the cesium rubidium selenide CsRbSe in P4_2/mmc, no. 131 was studied in PBEsol, where its formation energy equals -1.07 eV/atom.
Within rVV10, TaPt2S3Te3 in Cm is found to have a formation energy of -0.45 eV/atom.
Within AM05, TaMoCo2 in Cmmm (remark: doubtful: it includes the strain energy of another functional's geometry) is found to have a formation energy of -0.05 eV/atom.
Within r²SCAN+SOC, the Sr-Mg-In-Al compound SrMgIn2Al in I-4m2, no. 119 is found to have a formation energy of -0.38 eV/atom.
Within HSE06, Ga2InB2P5 in Cm is found to have a formation energy of -0.23 eV/atom.
Within r2SCAN, MgPbSeS in P1 is found to have a formation energy of -1.07 eV/atom.
AgGaC4N4 in P-43m, no. 215 was studied in PET-OMat-S (machine-learned potential), where its formation energy equals 0.31 eV/atom.
Within vdW-DF3-opt2, La6P4TeSe in C2/m is found to have a formation energy of -1.73 eV/atom.
Within PET-MAD-S 1.6 (machine-learned potential), InGeI2Br in Cm, no. 8 is found to have a formation energy of -0.59 eV/atom.
Mg7In in P-6m2 was studied in r2SCAN, where its formation energy equals -0.04 eV/atom.
Rb2GeSeTe in P21/m was studied in PET-OMat-S (machine-learned potential), where its formation energy equals -0.76 eV/atom.
Within LDA, GeHf3C3Sn in Pmm2 (remark: doubtful: it includes the strain energy of another functional's geometry) is found to have a formation energy of 0.02 eV/atom.
Within AM05, the Ti-Au-Zn compound TiAu4Zn3 in P4/mmm, no. 123 is found to have a formation energy of -0.31 eV/atom.
Within PET-MAD-S 1.6 (machine-learned potential), RbLi2InBr4Cl2 in P-1, no. 2 is found to have a formation energy of -1.72 eV/atom.
Within r2SCAN, SrCuGe3 in I4mm is found to have a formation energy of -0.34 eV/atom.
Al4P2AsSb in Pmm2, no. 25 was studied in PBEsol, where its formation energy equals -0.38 eV/atom.